Q: What does r2SCAN+rVV10 give for the reaction O-[C3H9Si]* + HfCp(OMe)3 → O-Hf(C5H5)(OMe)2* + [C3H9Si]OMe (HfCp(OMe)3 = (cyclopentadienyl)trimethoxohafnium) at a full inhibitor layer of (dimethylamino)trimethylsilane (bound by SiMe3(NMe2) + H* → SiC3H9* + C2H7N; 2.5 per nm²) on amorphous HfO₂ surface with an OH density of 6.7 nm⁻² (supercell area of 1.19 nm²) (remark: not checked against measurements; one patch of a glass that a learned potential made)?
A: The reaction energy (from the separated reactants to the adsorbed products) is -0.09 eV.